{"formula": "chlorogermane (GeH3Cl)", "sg": "No. 36", "case": "at 1 gigapascals", "xc": "r2SCAN+D3(BJ)", "conduction-band effective mass [mₑ]": 0.52}
{"formula": "Ta2MoWSi2C6", "sg": "Cm", "case": "-1.2% biaxial strain in the (001) plane", "xc": "HISS", "mean density of states in a window of roughly ±0.4 eV centred on E_F [states/eV per atom]": 0.234, "ΔE vs. the undeformed cell [meV/atom]": 4.527, "mean biaxial stress (tension positive) [GPa]": -5.113}
{"formula": "CoPt7", "sg": "No. 139", "xc": "GGA-PBEsol", "mean density of states in a window of roughly ±0.2 eV centred on E_F [states/eV per atom]": 1.406, "spin polarization ratio near the Fermi energy [%]": -24.07, "largest atomic spin magnetic moment [μB]": 2.016, "volumetric magnetocrystalline anisotropy K_mc (positive for easy axis, negative for easy plane) [MJ/m³]": -0.235, "orbital part of the moment on the most strongly magnetic element [μB]": 0.008}
{"formula": "PdAu5Ni4", "sg": "No. 65", "xc": "GGA-PBEsol", "volume per atom [A^3/atom]": 14.1}